First-principles data

- first intermediate in the aqueous cleavage of the Ga-O bond of Ga(OH)2(H2O)-OIn(OH)2(H2O) (a cluster model of an oxide of In, Ga, Zn or Sn, such as IGZO or ITO) by HF2⁻, 3 further explicit waters, etchant at 1 mol/L, a path on which the metal first binds the new group; at this point: with the bond whole and a new group other than water on the metal: ωB97M-V/SMD//B3LYP-D4 Wiberg bond order of the new Ga–F bond 0.41